Simulation summary

| Compound | Space group | Method | Volume [Å^3/atom] |
|---|---|---|---|
| Fe₂Pt₃Ni | P4/mmm, no. 123 | r2SCAN meta-GGA | 13.6 |